First-principles data

DFT (LDA) gives Ga2Al4P5As (space group Cm) a calculated largest energy gap near the Fermi level of 1.403 eV and a calculated E_LUMO − E_HOMO of 1.403 eV.

r2SCAN+rVV10 gives CoS2O6F2 (space group P-3) a calculated largest energy gap near the Fermi level of 1.792 eV and a calculated E_LUMO − E_HOMO of 1.792 eV.

As measured, YVO4 (I41/amd) has a band gap of 3.8 eV. optB88-vdW gives wakefieldite (yttrium orthovanadate) a calculated largest energy gap near the Fermi level of 2.987 eV and a calculated E_LUMO − E_HOMO of 2.987 eV.

DFT-HSE06 gives the O_i^{0} defect in ScGa4Al3N8 (space group Cm) (supercell of 32 atoms) a calculated largest energy gap near the Fermi level of 4.055 eV and a calculated E_LUMO − E_HOMO of 4.055 eV.